DFT results

a-InGaZnO4 (cooling rate 3 K/ps), O atom (bonded to 1 Ga and 2 Zn; 2.69 Å from the defect) at an O vacancy holding two H (charge 0; as two H on metals; the missing O was bonded to 2 In, 1 Ga and 1 Zn; nearest metals Ga at 1.7 Å, Zn at 2.0 Å, In at 2.2 Å, In at 2.6 Å and Zn at 3.3 Å)
functional: r2SCAN meta-GGA
remark: not checked against measurements; a learned potential made the glass; with the core hole its sign may differ
O 1s binding energy shift in the initial-state approximation, relative to the O mean in the pristine film: 0.11 eV
defect-induced initial-state shift in the O 1s binding energy of the same atom: -0.03 eV